Mo$_3$WSe$_2$S$_6$ [P3m1, No. 156] / HSE06+D3 / net spin moment: 0.00 μ_B/atom
V$_2$CaO$_6$ [P2/c, No. 13] / r2SCAN+U / calculated bandgap energy: 2.72 eV
Cd4TeSe3 [P-43m], temperature: 300 / r2SCAN+rVV10 / r2SCAN BTE lattice thermal conductivity along c at 300 K: 3.85 W m-1 K-1
Sc$_3$S$_4$ [Pm-3m, No. 221] / DFT-r2SCAN / cell volume per atom: 19.6 Å³/atom
BeBCN$_3$ [P6$_3$/m, No. 176] / DFT-HSE06 / calculated bandgap energy: 3.38 eV
Bi$_2$ZnBa$_2$ [Ibam, No. 72] / r2SCAN+rVV10 / shear elastic modulus: 18 GPa / elastic modulus (E): 45 GPa
Rb$_3$Ba$_2$ReO$_{12}$As$_2$ [I4$_1$/acd, No. 142] / r2SCAN0 / ΔE$_f$: -2.08 eV/atom
Zn$_3$CdMg$_2$Sr$_3$Sb$_6$ [Pnma, No. 62], (102) slab / DFT-r2SCAN / specific surface energy: 0.49 J m⁻²
Be$_{16}$BC$_7$ [Fm-3m, No. 225], compare: mixture / BEEF-vdW / BEEF-vdW formation energy: -0.155 eV/atom / BEEF-vdW ensemble standard deviation of the formation energy: 0.185 eV/atom / ensemble error estimate for the energy with respect to the mixture of competing phases: 8 meV atom⁻¹ / fraction of ensemble samples in which its formation from the competing phases is energetically favourable: 0.00 %
GeNb$_9$O$_9$Cl$_{20}$F [Cm, No. 8] / r2SCAN+D4 / net spin moment: 0.00 μ_B/atom
CdBe4Te5 [P-4m2] / r2SCAN+rVV10 / theoretical density: 5.32 g cm⁻³ / formation energy ΔE$_{cp}$ relative to the most competing phases: 34 meV atom⁻¹
1T-CrTe$_2$ [P-3m1, No. 164] / DFT-PBEsol / intrinsic (phonon-limited) resistivity along the easy transport direction at 300 K: 33.55 micro-ohm cm / mean current spin polarization ⟨P⟩ (e-ph scattering only): -60 % / unsigned mean current spin polarisation with phonon scattering alone: 60 % / max. current spin polarization P$_{max}$ over all directions (e–ph scattering only): 62 %